O vacancy near the a-HfO2/monolayer-WS2 interface, 3.2 Å into the amorphous HfO2 from interface 1, total charge +1, reaction: H in the O vacancy → the vacancy + H on a nearby anion | HSE06+D3(BJ) (remark: one path at one site in one model; not checked against measurements) | activation barrier in the forward direction: 2.43 eV
amorphous multicomponent oxide with In, Ga and Zn cations in a mole ratio of 1:3:2, In atom (bonded to 6 O; 3.85 Å from the defect) at an O vacancy holding two H (charge 0; as two H on metals; the missing O was bonded to 1 Ga and 3 Zn; nearest metals Ga at 1.8 Å, Zn at 2.0 Å, Zn at 2.2 Å, Zn at 2.2 Å and Ga at 3.0 Å) | DFT-r2SCAN (remark: such values missed their lab check, which had only other elements; a learned potential made the glass; the sign means little, as η is near 1) | ¹¹⁵In quadrupole coupling C_Q (eQV_zz/h): -284 MHz | quadrupole asymmetry parameter η: 0.92
β1-NiZn (P4/mmm, #123) | DFT-HSE06 (remark: not checked against measurements) | ballistic conductance per unit area across the (001) plane: 1.05 ×10¹⁵ S/m² | ballistic conductance per unit area across the (100) plane: 0.672 ×10¹⁵ S/m² | ballistic conductance per unit area across the (110) plane: 0.576 ×10¹⁵ S/m² | ballistic conductance per unit area across the (101) plane: 0.778 ×10¹⁵ S/m² | ballistic conductance per unit area across the (111) plane: 0.729 ×10¹⁵ S/m² | mean ballistic G/A, averaged over all planes: 0.759 ×10¹⁵ S/m²
Cu (Fm-3m), interstitial Ar, most stable site, Ar takes a site of Cu and pushes that atom out, Ar next to 13 Cu, host Cu displaced off the lattice sites | DFT-r2SCAN | QTAIM atomic charge q(Ar): -0.13 e | V_Bader(Ar): 14.8 Å^3